First-principles data

When Au_Al at the Al core of the 90° Shockley partial dislocation in aluminum antimonide (#216) (Burgers vector 1/6⟨112⟩, line along ⟨110⟩, glide plane (111), core structure: glide set, with the double-period reconstruction, one defect per 17.5 Å of line) is calculated with DFT-r2SCAN, the nearest-neighbour distance of Au in the bulk, charge state -2 is 2.67 angstrom and the Löwdin charge of Au in the bulk, charge state -2 is 0.51 e.